Computed values

## CuIn5Te8 (C2, No. 5), (101)-oriented surface
r²SCAN+rVV10 results
surface energy: 0.54 J/m^2